uncovered (111) face of rhodium, Cl atom (in Cl2Si; bonded to Si) of reacted SiHCl3 (split into Cl2Si (on Rh), H (on Rh) and Cl (on Rh)), at a coverage of 1.01/nm² by r²SCAN+rVV10 (remark: other products may be lower) → chlorine–silicon bond length 2.05 Å, height along the surface normal, measured from the adsorbate-free slab's topmost heavy atom 3.6 Å
bare (100)-oriented silicon surface with asymmetric dimers in a primitive (2×2) pattern, Cl atom (bonded to Si of the surface) of reacted MoO2Cl2 (split into ClMoO2 (on Si) and Cl (on Si)), at a coverage of 0.85/nm² by r²SCAN+rVV10 (remark: other products may be lower) → chlorine–silicon bond distance to the surface 2.08 Å, height along the surface normal, measured from the adsorbate-free slab's topmost heavy atom 1.6 Å